ωB97M-V//ωB97X-D3(BJ) gives the reaction BH(AsH3)(g) + e⁻ → B(AsH3)⁺(g) + H(g) + 2e⁻ (remark: not checked against measurements; a ground state's spin is unsure; a species has a lower, rearranged form; the neutral has a lower form) a thermodynamic threshold energy at 0 K of 10.15 eV.

CCSD(T)//ωB97X-D3(BJ) predicts that the gas-phase dissociative ionization e⁻ + Si(nPr)(OMe)2 → Si(OMe)2⁺ + nPr + 2 e⁻ (remark: not checked against measurements) has a thermodynamic threshold energy at 0 K of 10.14 eV.

B2GP-PLYP-D3(BJ)//ωB97X-D3(BJ) gives the gas-phase ion-pair formation e⁻ + Si(OEt) → Si⁻ + OEt⁺ (rearranged) + e⁻ (remark: not checked against measurements) a thermodynamic threshold energy at 0 K of 9.58 eV.

ωB97M-V//ωB97X-D3(BJ) gives the gas-phase dissociative ionization e⁻ + Cu(nacnac)(PH3) → Cu(nacnac)⁺ + PH3 + 2 e⁻ (nacnac: N,N'-dimethyl-2,4-pentanediiminato) (remark: not checked against measurements) a thermodynamic threshold energy at 0 K of 7.68 eV.